First-principles data

formula	symmetry	method	magnetic moment [Bohr magnetons per atom]
GeAs<sub>2</sub>Te<sub>4</sub>	R-3m	r²SCAN+rVV10	0.00